Computed values

At the ωB97M-V//ωB97X-D3(BJ) level, gaseous Al(OAc)3 (name: tris(acetato)aluminium) shows an O 2p character of the vertically ionized orbital of 98 % and a root-mean-square (RMS) radius of the orbital from which the electron is removed in vertical ionization of 2.1 Å.

According to ωB97M-V//ωB97X-D3(BJ), gaseous CuF(dmap) (name: (1-dimethylamino-2-propoxo)fluorocopper) has an O 2p character of the vertically ionized orbital of 71 %, a Cu 3d character of the vertically ionized orbital of 10 %, a H 1s character of the vertically ionized orbital of 9 %, a C 2p character of the vertically ionized orbital of 5 % and a root-mean-square (RMS) radius of the orbital from which the electron is removed in vertical ionization of 1.4 Å.